Calculated properties

Task: estimate the HSE result for interstitial N in a stack of orthorhombic Hf0.5Zr0.5O2 between TiN(111) electrodes (1.4 Å from the outermost atomic plane of the electrode at interface 1, 6.3×10¹³ cm⁻²) (remark: one site in one model; the oxide holds a little charge at the Fermi level; run without spin; only its sign was checked against measurements).
Answer: electron barrier shift (positive for an increase in effective work function) 0.00 eV

Q: What does r²SCAN give for Mg at Hf's lattice site in an m-HfO₂(001) stack between Ti₃AlC(001) electrodes (distance 2.9 Å to the electrode's outermost atomic plane, interface 1, bonds to 6 O, 7.5×10¹³ cm⁻²) (remark: one site in one model; only its sign was checked against measurements)?
A: The electron barrier shift (positive for an increase in effective work function) is 0.29 eV.

Q: What does r²SCAN give for oxygen vacancy in TiN(001)/a-HfO₂/TiN(001) stack with 5.2 extra O atoms per nm² (at interface 1, 2.1 Å away from the last atomic plane of the electrode, bonded to 1×Hf and 1×Ti, 8.6×10¹³ cm⁻²) (remark: one site in one model; only its sign was checked against measurements)?
A: The electron barrier shift (positive for an increase in effective work function) is -0.23 eV.

Task: estimate the LAK result for interstitial C in a stack of amorphous Al2O3 between Mo(110) electrodes (1.3 Å from the electrode's outer plane at interface 1, 8.9×10¹³ per cm²) (remark: one site in one model; includes a wider rearrangement of the stack; another form of the defect shifts it differently; only its sign was checked against measurements).
Answer: electron barrier shift (positive for an increase in effective work function) -0.25 eV

Q: What does HSE give for substitutional Ti on the Zr site in the TiN(001)/m-ZrO₂(010)/TiN(001) MIM stack, O-rich by 5.5 per nm² (N = 9.2×10¹³ cm⁻², m-ZrO₂ site coordinated to 7 O, 3.1 Å from the electrode's outermost plane at interface 1) (remark: one site in one model; another form of the defect shifts it differently; only its sign was checked against measurements)?
A: The electron barrier shift (positive for an increase in effective work function) is -0.07 eV.

Task: estimate the GGA-PBEsol result for Al in place of Ta in the a-HfO₂ stack between TaN(001) electrodes, with an added 4.8 O/nm² (site in the electrode's interface layer (interface 1), CN(N) = 5, CN(O) = 1, 8.0×10¹³ cm⁻²) (remark: one site in one model; only its sign was checked against measurements).
Answer: electron barrier shift (positive for an increase in effective work function) 0.03 eV

Task: estimate the LAK result for C on O's site in a stack of orthorhombic Hf0.5Zr0.5O2 between W(001) electrodes (in the electrode's outer plane at interface 1, at a site bonded to 2 Hf + 1 W, 7.5×10¹³ per cm²) (remark: one site in one model; the defect moves or rebonds away from this site; the oxide holds a little charge at the Fermi level; only its sign was checked against measurements).
Answer: electron barrier shift (positive for an increase in effective work function) 0.00 eV